DFT-r2SCAN predicts that a (010) slab of Gd2Si2O7 (gadolinium disilicate) (No. 2) (terminated by O (out of 3 O) over O, 2 O (out of 3 O) and Si) has a moment within spheres of topmost atoms (Gd) of 6.80 μB.
PBE0 predicts that fluorine substituting for oxygen neighboring an oxygen self-interstitial in beta-gallium sesquioxide (No. 12) (remark: the host may rearrange around F_O–O_i(+2)) has a binding energy (positive if they attract) (F_O(+1) + O_i(+1) → F_O–O_i(+2)) of -0.18 eV.